First-principles data

PbLu3V4O16 (space group I-42m) / r2SCAN / theoretical band gap: 1.4 eV
β-ZrNI / HSE06 / theoretical band gap: 1.5 eV